DFT results

Task: estimate the TM result for Hf$_2$TaSe$_3$Te$_3$ in P3m1 (under biaxial strain of -4.5% in the (0001) plane, other dimensions fixed) (remark: doubtful).
Answer: density of states within about 0.2 eV of the Fermi level 0.445 states/eV per atom

Task: estimate the HSE06 result for calcium platinum gallium oxide (Ca$_2$PtGaO$_6$) in R$\bar{3}$ (at 8 GPa).
Answer: lowest optical phonon at the zone centre (negative if imaginary) 69.57 cm⁻¹

Task: estimate the r2SCAN+SOC result for Au2Ag3In in P-6m2.
Answer: calculated band gap 0.00 eV

Task: estimate the LAK result for Ti4BN3 in Pm-3m (on the lattice of Zr4BN3).
Answer: density of states within about 0.2 eV of the Fermi level 0.479 states/eV per atom

Q: What does r²SCAN give for barium aluminum bismuth oxide (Ba$_2$AlBiO$_6$) in Fm$\bar{3}$m (remark: doubtful: the gap is so narrow that the bands may be inverted)?
A: The electron effective mass is 0.13 m_e.

Task: estimate the BEEF-vdW result for PbZn3TeS3 in Pm.
Answer: volume 25.6 Å³/atom

Task: estimate the r²SCAN result for bismuth titanium oxide (Bi$_2$Ti$_4$O$_{11}$) in C2/m (-1% [010] uniaxial strain).
Answer: lowest optical phonon at the zone centre (negative if imaginary) -40.57 cm⁻¹

Task: estimate the r²SCAN result for Ta3Ga2B2 in Immm.
Answer: volume 13.1 Å³/atom